Within rev-vdW-DF2, the surface reaction CH₂C(O)CHC(CH₂)O_ads → CH₂C(O)CHC(CH)O_ads + H_ads on single-crystal Co(0001) (remark: not checked against measurements) is found to have a reaction energy relative to isolated adsorbed species, without coadsorbate interactions of 0.21 eV. NH₃* + F* → NH₂* + HF* on Ru(0001) was studied in r2SCAN+rVV10//rev-vdW-DF2 (remark: not checked against measurements), where its reaction energy relative to isolated adsorbed species, without coadsorbate interactions equals 0.71 eV. Within optB88-vdW//rev-vdW-DF2, Al(CH₃)* → Al* + CH₃* on Rh(211) (remark: this method puts whole depositions too far uphill) is found to have a reaction energy relative to isolated adsorbed species, without coadsorbate interactions of -0.02 eV. The etch step (*O)2(*S)SiF + CH3F(g) → (*O)(*S)SiF2 + *OCH3 (CH3F breaking the Si-O back bond; S in place of one of the site's O neighbours) on α-cristobalite SiO2(101) with 4.9 single silanols per nm² (1.63 nm² cell) was studied in r2SCAN+rVV10 (remark: not checked against measurements), where its energy of the product relative to the separated reactants equals 0.31 eV. The reaction [C4H4N]* + HfCp(NMe2)3 → NMe2* + [C4H4N]Hf(C5H5)(NMe2)2 (HfCp(NMe2)3 = (cyclopentadienyl)tris(dimethylamido)hafnium) at a full inhibitor layer of pyrrole (bound by pyrrole + OH* → C4H4N* + H2O; 3.3 per nm²) on a-HfO₂ with a surface OH coverage of 6.7 per nm² (1.19 nm² supercell) was studied in HSE06-D3(BJ)//r2SCAN+rVV10 (remark: not checked against measurements; one patch of a glass that a learned potential made), where its ΔEr for forming the adsorbed products from the non-interacting reactants equals -1.13 eV and its E(separated products) − E(separated reactants) equals 0.13 eV. Within RPBE//rev-vdW-DF2, the step WBr* + H* ⟶ HBr* + W* on the W(110) slab (remark: this method puts whole depositions too far uphill) is found to have a reaction energy relative to isolated adsorbed species, without coadsorbate interactions of 2.48 eV. Within r2SCAN+rVV10//rev-vdW-DF2, the AlCl(a) → Al(a) + Cl(a) dissociation step on the Mo(321) facet (remark: this method puts whole depositions too far uphill) is found to have a reaction energy relative to isolated adsorbed species, without coadsorbate interactions of -0.50 eV. Within r2SCAN+rVV10//rev-vdW-DF2, the dissociation of Al(CH₃CH(CH₂)CH₃)2I* into Al(CH₃CH(CH₂)CH₃)2* and I* on Al-terminated γ-TiAl(110) (remark: this method puts whole depositions too far uphill; the slab's lower magnetic state isn't used) is found to have a reaction energy relative to isolated adsorbed species, without coadsorbate interactions of -0.04 eV.